First-principles data

TASK on r²SCAN geometries gives crystalline InGaZnO₄ (R3m) at a substitutional Ge doping level of 1.4×10²¹/cm³ (Ga-site fraction 11.1%) (crystal with Ga and Zn in separate layers, periodic array of neutral dopants, at the undoped r2SCAN lattice, no spin-orbit coupling) (remark: not checked against measurements) a Fermi level relative to the conduction band minimum of the undoped host at the same electron concentration with a jellium background of 1.262 eV.

LAK on r²SCAN geometries gives GaAs (space group F-43m) doped with 3.4×10²⁰ cm⁻³ Sn occupying 1.56% of the Ga sublattice (periodic array of neutral dopants, at the undoped r2SCAN lattice, no spin-orbit coupling) (remark: not checked against measurements) a Fermi level position above the conduction band edge of the undoped host in the rigid-band approximation (RBA) at the same electron count of 0.479 eV and a rigid-band density of states at the Fermi level of the undoped host at the same electron concentration of 2.5e+21 per eV per cm³.

HSE06 on r²SCAN geometries gives fluorine-doped P6₃mc ZnO with 2.08% substitution on the oxygen sublattice (8.8×10²⁰ dopant atoms/cm³) (periodic array of neutral dopants, at the undoped r2SCAN lattice, no spin-orbit coupling) (remark: not checked against measurements) a Fermi level relative to the conduction band minimum of the undoped host at the same electron concentration with a jellium background of 1.038 eV.

TASK on r²SCAN geometries predicts that ZnO:F (P63mc, [F] = 1.2×10²¹ cm⁻³, 2.78% of O sites) (periodic array of neutral dopants, at the undoped r2SCAN lattice, no spin-orbit coupling) (remark: not checked against measurements) has an EF relative to the CB edge of 1.132 eV.

LAK on r²SCAN geometries gives rhombohedral (R3m) InGaZnO₄ in which 6.25% of the Zn is replaced by Si ([Si] = 7.7×10²⁰ cm⁻³) (crystal with Ga and Zn in separate layers, periodic array of neutral dopants, at the undoped r2SCAN lattice, site symmetry m, no spin-orbit coupling) (remark: not checked against measurements) a Fermi level position above the conduction band edge of the undoped host in the rigid-band approximation (RBA) at the same electron count of 1.387 eV and a rigid-band density of states at the Fermi level of the undoped host at the same electron concentration of 2.2e+21 per eV per cm³.

DFT (r2SCAN) predicts that heavily bromine-doped β-Ga₂O₃ (C2/m) with dopants occupying 5.56% of the oxygen sites (3.2×10²¹ atoms/cm³) (periodic array of neutral dopants, site beside 3 Ga (1 of them tetrahedral), at the undoped r2SCAN lattice, no spin-orbit coupling) (remark: not checked against measurements; forms that distort the whole host were lower) has a Fermi level position above the conduction band edge of the undoped host in the rigid-band approximation (RBA) at the same electron count of 1.895 eV and a rigid-band density of states at the Fermi level of the undoped host at the same electron concentration of 3.6e+21 per eV per cm³.

LAK on r²SCAN geometries predicts that Hf-substituted In₂O₃ (Ia-3, 6.25% of the In sublattice, dopant concentration 1.9×10²¹ cm⁻³) (periodic array of neutral dopants, site beside 6 O, at the undoped r2SCAN lattice, site symmetry 2, no spin-orbit coupling) (remark: not checked against measurements; another form is close in energy, and other methods may prefer it) has an EF relative to the CB edge of 1.561 eV.

DFT (r2SCAN) gives crystalline InGaZnO₄ (R3m) at a substitutional Ge doping level of 3.1×10²¹/cm³ (In-site fraction 25%) (crystal with Ga and Zn in separate layers, periodic array of neutral dopants, at the undoped r2SCAN lattice, no spin-orbit coupling) (remark: not checked against measurements) a Fermi level position above the conduction band edge of the undoped host in the rigid-band approximation (RBA) at the same electron count of 1.979 eV and a rigid-band density of states at the Fermi level of the undoped host at the same electron concentration of 3.4e+21 per eV per cm³.